First-principles data

As measured, unstrained BeS (F-43m) has a band gap of 5.5 eV. With PBE0@PBE, we obtain for zinc blende beryllium monosulfide (-3% uniaxial strain along [001], other dimensions held) a calculated bandgap of 4.47 eV. Experimentally, TiNi (austenite, Pm-3m) at ambient pressure has a band gap of 0 eV (metallic, no gap). With GGA-PBE, we obtain for B2 titanium nickelide (at 7.5 GPa) a calculated bandgap of 0.00 eV. With GGA-PBE, we obtain for ScAlN2 (P3m1) (+1.5% biaxial strain in the (0001) plane) a calculated bandgap of 3.07 eV. With GGA-PBE, we obtain for LaGeSn (I-4m2) a calculated bandgap of 0.00 eV. With LAK, we obtain for Ti2CO (R-3m) a calculated bandgap of 0.00 eV. Calculations on lithium scandium oxide (#194) with GGA-PBE yield a calculated bandgap of 3.82 eV. With HSE06@PBE, we obtain for Mg2SSe (R-3m) (+2.4% biaxial strain in the (11-20) plane, other dimensions held) a calculated bandgap of 2.72 eV. Experimentally, GaAs (F-43m) has a band gap of 1.42 eV (300 K, bulk). With HSE06@PBE, we obtain for gallium monoarsenide a calculated bandgap of 0.87 eV.